Computed values

DFT (r2SCAN) predicts that SiGe5 in P-4m2 has a D_calc of 4.854 g/cm³, a mean nearest-neighbor separation of 2.434 Å, a lattice constant a of 3.983 Å, a cell length c of 16.87 Å and a mean distance d_avg of the 4 nearest atoms from the Si site of 2.416 Å.